SevenNet-l3i5 (machine-learned potential) predicts that a freestanding sheet of PbGeS2 has a highest zone-centre vibration of the computed cell of 317.7 cm⁻¹. MACE-MPA-0 (machine-learned potential) gives In2SbAs (P-4m2) a highest zone-centre vibration of the computed cell of 193.9 cm⁻¹ and an energy of mixing from InSb and InAs in the F-43m structure of 15.61 meV/atom. DFT-r2SCAN predicts that In4AsP3 (P-43m) has a highest zone-centre vibration of the computed cell of 315.3 cm⁻¹ and an energy of mixing from InAs and InP in the F-43m structure of 4.267 meV/atom. PBE+D4 gives cubic antiperovskite Ca3NBi a highest zone-centre vibration of the computed cell of 298.2 cm⁻¹. DFT-r2SCAN predicts that SnPbSi2Ge4 (Pm) has a highest zone-centre vibration of the computed cell of 379.3 cm⁻¹ and an energy of mixing from SnSi3Ge4 and SnPb3Ge4 in the Amm2 structure of 53.31 meV/atom. DFT-PBEsol gives Pb2TeS (P4/mmm) a highest zone-centre vibration of the computed cell of 109.8 cm⁻¹. optB88-vdW predicts that SrCaZnN2 (Cmcm) has a highest zone-centre vibration of the computed cell of 645.6 cm⁻¹ and an energy of mixing from Ca2ZnN2 and Sr2ZnN2 in the I4/mmm structure of 26.63 meV/atom. DFT-PBE predicts that altaite (PbTe) has a highest zone-centre vibration of the computed cell of 69.99 cm⁻¹. MACE-MPA-0 (machine-learned potential) predicts that SrMgHfTiO6 (Pmmm) has a highest zone-centre vibration of the computed cell of 837.2 cm⁻¹. DFT-r2SCAN predicts that NaLiNb2O6 (C2/c) has a highest zone-centre vibration of the computed cell of 814.8 cm⁻¹. PET-MAD-S 1.6+D3(BJ) (machine-learned potential) predicts that chalcopyrite LiGaTe2 has a highest zone-centre vibration of the computed cell of 341.3 cm⁻¹. r2SCAN+D4 predicts that MgZnF4 (I4_1md) has a highest zone-centre vibration of the computed cell of 530.2 cm⁻¹ and an energy of mixing from MgF2 and ZnF2 in the P42/mnm structure of 1.682 meV/atom. MACE-MPA-0 (machine-learned potential) gives BaSrCu4B4O12 (I422) (remark: not the ground state) a highest zone-centre vibration of the computed cell of 1250 cm⁻¹ and an energy of mixing from SrCu2B2O6 and BaCu2B2O6 in the I4/mcm structure of 3.844 meV/atom. PBE+D3 predicts that ZnCd3Te4 (P-43m) (remark: doubtful: the pseudopotential, basis or grid may have caused an error) has a highest zone-centre vibration of the computed cell of 154.3 cm⁻¹. MACE-MPA-0 (machine-learned potential) predicts that SrMgInAg (I4/mmm) has a highest zone-centre vibration of the computed cell of 175.9 cm⁻¹. MACE-MPA-0 (machine-learned potential) predicts that Y2AlGaO6 (R-3) has a highest zone-centre vibration of the computed cell of 716.5 cm⁻¹.